Simulation summary

Within rev-vdW-DF2, triclinic Cd3PbSe2S2 (P1) (50% unlike-species pairs, P1 ordering) (remark: doubtful: it includes the strain energy of another functional's geometry) is found to have a relative energy vs. the Cm ordering with 64% heteroatomic pairs of 9.428 meV/atom.